DFT results

formula	theory	shortest Nb-Si distance (adsorbate Nb, surface Si) [angstrom]	minimum Nb-Nb bond length between adsorbate and surface [angstrom]	shortest Br-Si distance (adsorbate Br, surface Si) [angstrom]	shortest Br-Nb distance (adsorbate Br, surface Nb) [angstrom]	r_max(Nb–Br), adsorbate-internal bonds [angstrom]
NbBr4 adsorbed on Si-terminated NbSi2(10-12)	rev-vdW-DF2	2.54	3.10	2.40	2.76	2.95